Computed values

Calculations on Al1 In1 Li2 S3 Se1 [Cm, #8] with PBEsol+D3(BJ) (remark: doubtful: it includes the strain energy of another functional's geometry) yield an energy of mixing from Li2InAlSe4 and Li2InAlS4 in the I-42m structure of 1.867 meV/atom.